First-principles data

TiN (Fm-3m), I trapped at a vacancy of Ti by r2SCAN+rVV10 on rescaled r2SCAN geometries (remark: not checked against measurements; the small cell strains the interstitial, raising its energy) → base-10 logarithm of the number of vacancies per host atom needed to bind half of the iodine atoms at 100 °C -68.3, base-10 logarithm of the number of vacancies per host atom needed to bind half of the iodine atoms at 400 °C -38.0, base-10 logarithm of the number of vacancies per host atom needed to bind half of the iodine atoms at 800 °C -23.9